Within RPBE//rev-vdW-DF2, the surface reaction CH3C(O)2CHC(CH3)O(ads) + O(ads) → CH3C(O)2CHC(CH2)O(ads) + OH(ads) on Ru(10-11) (remark: the barrier may be too low, as DFT didn't follow the whole path) is found to have an E_act vs. separately adsorbed reactants of 1.32 eV.

Within rev-vdW-DF2, the surface reaction MoOF4(ads) + SiH3(ads) → MoOF3(ads) + SiH3F(ads) on Mo(110) (remark: this method missed its lab check) is found to have an E_act vs. separately adsorbed reactants of 0.44 eV.

the reaction Rh(hfac)(CO)2* + H* → Rh(CO)2* + Hhfac* on Rh(111) (Hhfac: hexafluoroacetylacetone (enol), hfac: hexafluoroacetylacetonate) was studied in r²SCAN+rVV10//rev-vdW-DF2 (remark: the same calculation in rev-vdW-DF2 missed its lab check; the saddle is only one stage's, and another may be higher; DFT didn't follow the whole path; the slab's lower magnetic state isn't used), where its E_act vs. separately adsorbed reactants equals 1.45 eV.

Within rev-vdW-DF2, the surface reaction Ir(CH2CHCH2)3(ads) + O(ads) → Ir(CH2CHCH2)2(CH2CHCH)(ads) + OH(ads) on Ir(211) (remark: this method missed its lab check) is found to have an E_act vs. separately adsorbed reactants of 1.91 eV.